With GGA-PBE, we obtain for InGaNAs (space group R3m) (+2.4% biaxial strain in the (0001) plane) an electronic density of states near the Fermi level (within about 0.2 eV) of 0.252 states/eV per atom, a strain energy per atom of 5.560 meV atom⁻¹ and an average in-plane normal stress (+ tensile, − compressive) of 2.042 GPa.

Calculations on Li3Cr2Zn3 (space group P4mm) (+0.5% biaxial strain in the (001) plane) with LDA yield an electronic density of states near the Fermi level (within about 0.2 eV) of 0.537 states/eV per atom, a spin polarisation in the vicinity of the Fermi level of -17.90 % and a maximum atom-resolved spin moment of 3.785 Bohr magnetons.

Calculations on NiPdSi<sub>2</sub> (space group Pmn2<sub>1</sub>) (+1% biaxial strain parallel to (100), zero out-of-plane strain) with GGA-PBE yield an electronic density of states near the Fermi level (within about 0.2 eV) of 0.280 states/eV per atom, a strain energy per atom of 2.745 meV atom⁻¹ and an average in-plane normal stress (+ tensile, − compressive) of 3.213 GPa.

With r²SCAN, we obtain for InMn<sub>3</sub>C (space group Pm-3m) (constrained to the Ti<sub>3</sub>InC lattice) an electronic density of states near the Fermi level (within about 0.2 eV) of 0.603 states/eV per atom, a spin polarisation in the vicinity of the Fermi level of 1.71 % and a maximum atom-resolved spin moment of 3.699 Bohr magnetons.

Calculations on NiPdGeSi (space group Pmm2) with SCAN yield an electronic density of states near the Fermi level (within about 0.2 eV) of 0.272 states/eV per atom and a mean Fermi velocity ⟨v<sub>F</sub>⟩ of 6.828 10⁵ m/s.

Calculations on 1T-niobium(IV) telluride (space group P-3m1) (biaxially strained by -3% in the (0001) plane) with PBE+D3(BJ) yield an electronic density of states near the Fermi level (within about 0.2 eV) of 0.719 states/eV per atom, a mean Fermi velocity ⟨v<sub>F</sub>⟩ of 4.507 10⁵ m/s, a strain energy per atom of 18.99 meV atom⁻¹ and an average in-plane normal stress (+ tensile, − compressive) of -4.102 GPa.

With PBE+D3(BJ), we obtain for NbMoSe4 (space group P-6m2) an electronic density of states near the Fermi level (within about 0.2 eV) of 0.466 states/eV per atom.

With r²SCAN, we obtain for B2 ZnAu (space group Pm-3m) (on the lattice of TiAu) an electronic density of states near the Fermi level (within about 0.2 eV) of 0.240 states/eV per atom and a mean Fermi velocity ⟨v<sub>F</sub>⟩ of 15.76 10⁵ m/s.

With GGA-PBEsol, we obtain for indium(III) antimonide (space group Immm) (biaxially strained by -0.5% in the (100) plane) an electronic density of states near the Fermi level (within about 0.2 eV) of 0.394 states/eV per atom, a mean Fermi velocity ⟨v<sub>F</sub>⟩ of 12.51 10⁵ m/s, a strain energy per atom of 0.851 meV atom⁻¹ and an average in-plane normal stress (+ tensile, − compressive) of -0.623 GPa.

With r2SCAN+rVV10, we obtain for Au<sub>2</sub>ZrLi (space group Fm-3m) (at p = 2 GPa) an electronic density of states near the Fermi level (within about 0.2 eV) of 0.633 states/eV per atom and a mean Fermi velocity ⟨v<sub>F</sub>⟩ of 5.343 10⁵ m/s.

With SCAN, we obtain for Ta3W3N4 (space group P4mm) (-1% uniaxial strain along [110]) an electronic density of states near the Fermi level (within about 0.2 eV) of 0.257 states/eV per atom.

With RPBE, we obtain for Mn4Ga3Al (space group Pmmm) (on the lattice of Ti4Ga3Al) an electronic density of states near the Fermi level (within about 0.2 eV) of 0.799 states/eV per atom, a spin polarisation in the vicinity of the Fermi level of -27.49 % and a maximum atom-resolved spin moment of 3.366 Bohr magnetons.

With vdW-DF-cx, we obtain for NiPt<sub>3</sub>Ge<sub>2</sub>Si<sub>2</sub> (space group Pm) (+1.6% biaxial strain parallel to (010), zero out-of-plane strain) an electronic density of states near the Fermi level (within about 0.2 eV) of 0.304 states/eV per atom, a strain energy per atom of 8.277 meV atom⁻¹ and an average in-plane normal stress (+ tensile, − compressive) of 5.231 GPa.

Calculations on rock-salt indium(III) arsenide (space group Fm-3m) with revPBE+D3(BJ) yield an electronic density of states near the Fermi level (within about 0.2 eV) of 0.566 states/eV per atom and a mean Fermi velocity ⟨v<sub>F</sub>⟩ of 8.148 10⁵ m/s.

Calculations on SnAg<sub>2</sub>Au<sub>3</sub> (space group C2/m) (constrained to the Au<sub>3</sub>In<sub>2</sub>Sn lattice) with GGA-PBEsol (remark: doubtful) yield an electronic density of states near the Fermi level (within about 0.2 eV) of 0.302 states/eV per atom.

With revPBE, we obtain for TaNbP2 (space group P3m1) (remark: doubtful) an electronic density of states near the Fermi level (within about 0.2 eV) of 0.422 states/eV per atom.

Calculations on hexagonal Ni2In (space group P63/mmc) (at 6 GPa) with LDA (remark: doubtful) yield an electronic density of states near the Fermi level (within about 0.2 eV) of 0.621 states/eV per atom.

With r²SCAN, we obtain for SnTi<sub>2</sub>BaS<sub>6</sub> (space group P4/mmm) (at p = 2 GPa) (remark: doubtful) an electronic density of states near the Fermi level (within about 0.2 eV) of 0.188 states/eV per atom.

Calculations on NbRuSr<sub>2</sub>O<sub>6</sub> (space group P4/mmm) (biaxially strained by -0.8% in the (110) plane) with GGA-PBE yield an electronic density of states near the Fermi level (within about 0.2 eV) of 0.248 states/eV per atom, a spin polarisation in the vicinity of the Fermi level of -44.23 %, a maximum atom-resolved spin moment of 0.877 Bohr magnetons, a strain energy per atom of 1.719 meV atom⁻¹ and an average in-plane normal stress (+ tensile, − compressive) of -2.516 GPa.

With GGA-PBE, we obtain for RuWN (space group I-4m2) an electronic density of states near the Fermi level (within about 0.2 eV) of 0.753 states/eV per atom.

Calculations on BiNaH<sub>6</sub> (space group R-3) with GGA-PBE (remark: doubtful) yield an electronic density of states near the Fermi level (within about 0.2 eV) of 0.063 states/eV per atom.

Calculations on Sn<sub>2</sub>AuPt (space group P-3m1) with PW91 yield an electronic density of states near the Fermi level (within about 0.2 eV) of 0.473 states/eV per atom and a mean Fermi velocity ⟨v<sub>F</sub>⟩ of 7.219 10⁵ m/s.

Calculations on Nb<sub>2</sub>TaCN<sub>2</sub> (space group Imm2) (biaxially strained by -1.5% in the (001) plane) with GGA-PBEsol yield an electronic density of states near the Fermi level (within about 0.2 eV) of 0.335 states/eV per atom, a strain energy per atom of 9.295 meV atom⁻¹ and an average in-plane normal stress (+ tensile, − compressive) of -9.210 GPa.

With LDA, we obtain for ordered In<sub>0.5</sub>Ga<sub>0.5</sub> (space group Aem2) (uniaxial strain ∥ [001]: +1.2%) an electronic density of states near the Fermi level (within about 0.2 eV) of 0.213 states/eV per atom, a strain energy per atom of 0.575 meV atom⁻¹ and a uniaxial tensile stress (negative in compression) of 0.738 GPa.